Calculated properties

Within r²SCAN, the CoNi2(0001) surface [P-3m1] (6.0 Å film) (remark: doubtful: it includes the strain energy of another functional's geometry) is found to have a surface energy σ of 1.93 J/m^2.

Within B3LYP, Mn substituting for Sc in BiScO3 [R3c] (1 in 6) is found to have a computed width of the largest electronic gap close to EF of 3.433 eV, a computed energy gap between occupied and unoccupied states of 3.433 eV, a total spin moment per cell of 4 μB and a maximum atom-resolved spin moment of 3.692 μB.

The (11-20) surface of In3P2As [P3m1] (4.2 Å film) was studied in LDA, where its VBM depth below vacuum equals 5.44 eV.

Within r²SCAN, the Li_i^0 defect in YSc5N6 [P-3m1] (36-atom cell, from the pure elements) is found to have a ΔEf of 2.32 eV.

A (010) film of TiAl2 (about 12 Å thick) was studied in PBE, where its work function φ equals 4.25 eV.

PdNiGeSi [P21/m] was studied in PBE (remark: doubtful: it includes the strain energy of another functional's geometry), where its formation energy from the elements equals -0.37 eV/atom.

The Au_Ni defect in CoNi2Al3 [P-3m1] (8.33% Au) was studied in PBEsol, where its density of states within about 0.4 eV of the Fermi energy equals 0.570 states/eV per atom.

Within r²SCAN, the Cr_Mn defect in MgMnO2 [C2/m] (1 in 8) (remark: doubtful: the run may have ended in a false, metastable or unconverged electronic or spin state) is found to have a total spin moment per cell of 3 μB.

Within PBE, the zincblende gallium nitride(110) surface (8.0 Å film) is found to have a surface energy σ of 1.72 J/m^2.

Within PBE+D3(BJ), As substituting for Se (site 3 of 4) in In2TeSe [P1] (1 in 8) is found to have an a-axis lattice constant of 4.273 angstrom, a b-axis lattice constant of 6.496 angstrom, a lattice constant c of 16.95 angstrom, an avg. dopant–NN distance (3 neighbors) of 2.728 angstrom and a relative change in volume per atom of -2.503 %.

Within PET-MAD-S 1.6 (machine-learned potential), ordered AlP0.75As0.25 [Cm] is found to have a lowest optical-branch frequency at the BZ center (negative for an imaginary mode) of 94.52 cm-1.

The Si_Bi defect in IrInBi [F-43m] (1 in 8) was studied in vdW-DF-C09 (remark: doubtful: it includes the strain energy of another functional's geometry), where its energy of substitution equals -0.47 eV.

Within HSE03, a sheet of CdTiBr5Cl (remark: doubtful: it includes the strain energy of another functional's geometry) is found to have a mixing energy relative to isostructural CdTiCl6 and CdTiBr6 sheets of -1.174 meV per atom.

Within LDA, the O_i^0 defect in CZTSe [I-42m] (32-atom cell, from the pure elements) (remark: doubtful: it includes the strain energy of another functional's geometry) is found to have a ΔEf of -0.53 eV.

the MoAlB MAB phase(001) surface [Cmcm] (7.7 Å film) was studied in PBEsol, where its density of states within about 0.2 eV of the Fermi energy equals 0.499 states/eV per atom.

Within PBE, ZrTiVN3 [P3m1] is found to have a density of states within about 0.2 eV of the Fermi energy of 0.502 states/eV per atom.

Within LDA, the V_Cd^0 defect in spinel cadmium indate (28-atom cell) is found to have a total spin moment per cell of 2 μB and a maximum atom-resolved spin moment of 0.272 μB.

Within B3LYP, the V_In^0 defect (site 1 of 2) in zinc indium selenide [I-4] (35-atom cell) is found to have a computed energy gap between occupied and unoccupied states of 1.472 eV, a total spin moment per cell of 1 μB and a maximum atom-resolved spin moment of 0.299 μB.

Within PBE, the orthorhombic iron tetraboride(010) surface (7.9 Å film) (remark: doubtful: it includes the strain energy of another functional's geometry) is found to have a surface energy σ of 3.53 J/m^2.

Within PBE+D3(BJ), a sheet of MoReS4 [Cm] (2 layers) is found to have a cleavage energy Ecl of 0.59 J/m^2.

Within PBE, the SnSi5(11-20) surface [P3m1] (4.0 Å film, hydrogen-capped) is found to have an electron affinity (EA) of 3.06 eV.

ordered CdTe0.75S0.25 [P-43m] was studied in PBEsol, where its mass density equals 5.726 g cm⁻³, its mean nearest-neighbour (NN) spacing equals 2.651 angstrom, its a-axis lattice constant equals 6.306 angstrom and its avg. distance from Te to its 4 NNs equals 2.789 angstrom.

Within LDA, the Mg_Li defect (12-fold site) in Li4CaN2 [I41/amd] (12.5% Mg) is found to have a computed width of the largest electronic gap close to EF of 0.429 eV and a computed energy gap between occupied and unoccupied states of 0.000 eV.

Within EAM (force field), Ni2Cu3 [C2/m] is found to have a lowest optical-branch frequency at the BZ center (negative for an imaginary mode) of 130.0 cm-1.